{"compound": "Cu2 Rh1 Zr1", "space_group": "I4/mmm, #139", "system": "(2 1 3) surface plane", "method": "r²SCAN+rVV10", "electron work function [eV]": 3.99}